Simulation summary

Crystal & Space group & Method & Formation energy from the elements [eV/atom] \\
\hline
Ca1 In1 Se2 & P4/mmm & r2SCAN+rVV10 & -1.43 \\